First-principles data

Task: estimate the r2SCAN with half a core hole result for an O atom (neighbours Ga at 1.92 Å (which has 3 O), Zn at 1.93 Å (3 O), Zn at 1.94 Å (4 O), Zn at 2.08 Å (4 O); 2.83 Å from the defect) at an O vacancy (charge 0; the missing O was bonded to 2 Ga and 1 Zn; nearest metals Ga at 1.5 Å, Ga at 1.6 Å, Zn at 1.9 Å, Zn at 3.1 Å and Ga at 3.7 Å) in reduced-density amorphous InGaZnO4 (ρ = 5.24 g cm⁻³) (remark: such values missed their lab check; a learned potential made the glass).
Answer: O K-edge NEXAFS onset shift referenced to the same atom without the defect -0.56 eV and change in oxygen K-edge X-ray absorption centroid energy from that of the same atom without the defect -0.27 eV

Task: estimate the PBEsol ΔSCF on r2SCAN+rVV10 geometries result for a Cl atom (bonded to Cl, and to Hf of the surface) of intact adsorbed Cl2 on bare monoclinic HfO2(001) (coverage 0.95 per nm²) (remark: its lab check passed, but had no case like this; the surface is metastable, as it has a lower form; partly dissociated, with a bond stretched by over 18%; at best metastable, as a reacted form is lower; a bond of the surface opens).
Answer: Cl 2p3/2 binding energy (referenced to the vacuum level of the adsorbate-free surface, calibrated to one measured line) 204.35 eV

Task: estimate the G0W0@ωB97X-D3(BJ)//ωB97X-D3(BJ) result for gaseous Zr(tBu)Cl3 (name: (tert-butyl)trichlorozirconium) (remark: not checked against measurements).
Answer: BE of occupied level 13 (levels counted from the highest, degeneracies grouped) 24.3 eV, BE of occupied level 14 (levels counted from the highest, degeneracies grouped) 24.7 eV, BE of occupied level 15 (levels counted from the highest, degeneracies grouped) 25.4 eV and BE of occupied level 16 (levels counted from the highest, degeneracies grouped) 38.0 eV

Task: estimate the TASK on r2SCAN geometries result for Zn2SnO4 (P4122) with 6.25% of the Zn sites occupied by Ti (1.5×10²¹ cm⁻³) (periodically repeated neutral dopants, site with 6 O neighbors and point symmetry 2, r2SCAN lattice constants of the pristine host, no SOC) (remark: not checked against measurements).
Answer: retained spectral weight (unfolded band, Fermi surface) 75 %, Ti-derived fraction of the band at the Fermi level EF 15 % and fraction of the band on the replaced host atom prior to doping, at the Fermi surface 0.9 %

Q: What does HSE06-D3(BJ)//r2SCAN+rVV10 give for the reaction SiH2Cl* + H* → SiH2* + HCl(g) (elimination from an adsorbed fragment; the group's Cl leaves with the other site's H) at two bonded surface atoms (Si-SiH2Cl and C-H) on 4H-SiC(11-20) (rest of the surface covered with H) (simulation cell of area 1.07 nm²) (remark: not checked against measurements; the reference surface relaxed to a lower form)?
A: The E(separated products) − E(initial state) is 3.09 eV, the energy change to the adsorbed products, before desorption is 2.85 eV and the desorption energy of the gaseous byproduct is 0.24 eV.

Task: estimate the LDA result for orthorhombic antipolar HfO2 (space group No. 61, Pbca) containing yttrium on 6.25% and phosphorus on 6.25% of its cation sites (relaxed lattice parameters and positions (zero stress), one Hf28Y2P2O64 SQS, no configurational averaging) (remark: not checked against measurements).
Answer: ΔE relative to the polar Pca2_1 phase 9.2 meV per formula unit

Q: What does r2SCAN-D4/SMD//B3LYP-D4 give for the reaction of H3O⁺(aq) with the SiO2 model cluster Si(OSiH3)(OH)2-OSiH3 that hydrolyzes the Si–O bond (no further explicit waters, etchant at 1 mol/L, associative path) (remark: this method missed its lab check; with so few waters the separated reactants lie too high, so the etchant seems too reactive)?
A: The G(reactant complex) − G(separated reactants) at 25 °C is -4.5 kJ/mol, the ΔG‡(TS1) vs. separated reactants (Si–O formation, 25 °C) is 79.4 kJ/mol, the ΔG(separated reactants → intermediate adduct) at 25 °C is 55.9 kJ/mol, the ΔG(isolated reactants → transition state 2) for cleavage of the Si–O bond at 25 °C is 67.4 kJ/mol and the Gibbs energy ΔG of the post-reactive complex relative to the reactants at infinite separation (25 °C) is 34.8 kJ/mol.

Q: What does HISS give for nickel incorporated on the aluminum sublattice (NiAl) in corundum (Al2O3) (spin magnetic moments of 1 and 2 μB in charge states 0 and -1, respectively) (remark: such values missed their lab check)?
A: The relaxation energy in charge state 0, from the equilibrium geometry of charge state -1 is 1.38 eV, the Huang–Rhys factor S for relaxation in charge state 0 from the geometry of charge state -1 is 19, the effective phonon frequency ħΩ for charge state 0 in the 0/-1 configuration coordinate diagram is 66 meV, the relaxation energy in charge state -1, from the equilibrium geometry of charge state 0 is 1.53 eV, the Huang–Rhys factor S for relaxation in charge state -1 from the geometry of charge state 0 is 21 and the effective phonon frequency ħΩ for charge state -1 in the 0/-1 configuration coordinate diagram is 64 meV.

Task: estimate the r2SCAN + defect scattering theory result for one extra Cl atom in cubic Al3Lu (Pm-3m) (in an Al site, the original Al pushed off it) (remark: not checked against measurements; a host atom left its site as it relaxed).
Answer: Δρ0/c in the dilute limit 33.4 μΩ cm per at.%

Task: estimate the HSE06 on r2SCAN geometries result for a Zn atom (bonded to 4 O; 3.58 Å from the defect) at an O vacancy holding one H (charge -1; as H on metal; the missing O was bonded to 1 In and 3 Zn; nearest metals Zn at 1.6 Å, Zn at 1.9 Å, In at 2.1 Å, Zn at 2.5 Å and Zn at 3.1 Å) in amorphous In-Zn oxide (In:Zn = 1:5) (remark: such values missed their lab check; a learned potential made the glass; it may ionize in a larger cell; metals trap two of the electrons, and in HSE06 such forms are almost never as stable as charge +1).
Answer: ⁶⁷Zn quadrupolar coupling constant C_Q -17.1 MHz

Task: estimate the LDA result for 6-layer WS2 stacked AbA BcB CaC BcB CaC BcB from bottom to top (stacking order: bottom → top, anions: uppercase) (remark: not checked against measurements).
Answer: E_VBM − E_vac (top side) -5.220 eV and conduction band edge with respect to the vacuum level above the slab -4.295 eV

Q: What does binary-encounter-Bethe (BEB) theory on Hartree-Fock orbitals with an ωB97M-V threshold give for gaseous Al(vinyl)3 (name: trivinylaluminium) (remark: not checked against measurements)?
A: The rate coefficient for ionization by electron impact (Maxwell–Boltzmann distribution, k_BT_e = 2 eV) is 6.5e-16 m³/s, the rate coefficient for ionization by electron impact (Maxwell–Boltzmann distribution, k_BT_e = 3 eV) is 4.8e-15 m³/s and the rate coefficient for ionization by electron impact (Maxwell–Boltzmann distribution, k_BT_e = 5 eV) is 2.9e-14 m³/s.

Task: estimate the LAK on r2SCAN geometries result for an O atom (bonded to 3 Ga; 3.68 Å from the defect) at interstitial H (charge -1; as a hydroxyl; nearest metals Ga at 2.4 Å, Ga at 2.5 Å, Ga at 2.5 Å, In at 2.9 Å and Ga at 3.2 Å) in amorphous In-Ga oxide (In:Ga = 1:2) (remark: such values missed their lab check; a learned potential made the glass; metals trap two of the electrons, and in HSE06 such forms are almost never as stable as charge +1).
Answer: C_Q (e²qQ/h) of ¹⁷O 4.85 MHz

Task: estimate the r2SCAN result for beryllium incorporated on the aluminum sublattice adjacent to titanium incorporated on the aluminum sublattice (BeAl–TiAl) in w-AlN (minimum-energy configuration at every charge state) (remark: not checked against measurements).
Answer: relaxation volume ΔV_rel of the -1 charge state, Fermi energy at the valence band edge 0.3 Å^3, trace of the relaxation volume tensor for q = -1, EF at the CBM -6.4 Å^3, dΔE_f/dε for (001) in-plane biaxial strain (positive in tension), q = -1, εF = 0 at the VBM -175 meV/%, lowest slope of formation energy vs. tensile strain among defect orientations, uniaxial stress along [100], charge -1, Fermi level at the valence band maximum -68 meV/% and maximum strain derivative of the defect formation energy over orientations, uniaxial tension along [100], charge state -1, Fermi level at the VBM -51 meV/%

Q: What does LAK on r2SCAN geometries give for an O atom (bonded to 1 In and 3 Zn; 3.43 Å from the defect) at interstitial H (charge +1; as a hydroxyl; nearest metals Zn at 2.5 Å, Zn at 2.5 Å, In at 2.6 Å, Zn at 2.9 Å and Zn at 2.9 Å) in a-InZnO (In:Zn = 1:1) (remark: such values missed their lab check; a learned potential made the glass)?
A: The C_Q (e²qQ/h) of ¹⁷O is 3.07 MHz.

Task: estimate the HISS + transition-state theory with a kT/h prefactor result for a Si dangling bond back-bonded to three Si atoms near the Al2O3/Si(001) interface (0.5 Å into the Si from interface 2, the lower (001) face of Si against Al2O3, total charge 0, reaction: Si-H → bare Si + H on a nearby anion) (remark: one path at one site in one model; the same calculation in HSE06 missed its lab check).
Answer: base-10 logarithm of the zero-point-corrected forward rate in s⁻¹ at 125 °C -13.5, base-10 logarithm of the zero-point-corrected forward rate in s⁻¹ at 400 °C -2.5, zero-point-corrected log10 of the reverse reaction rate in s⁻¹ at 125 °C 3.3 and zero-point-corrected log10 of the reverse reaction rate in s⁻¹ at 400 °C 7.5